Computed values

| compound | space group | system | method | remark | result |
|---|---|---|---|---|---|
| ZnMgO2 | R-3m | -1.5% axial strain in the [0001] direction | DFT-PBEsol | - | avg. transverse strain εT 0.369 % |
| Hf2In2O7 | C2/m | at a pressure of 5 GPa | DFT-PBE | doubtful | orientationally averaged effective hole mass (harmonic average) 2.285 m0 |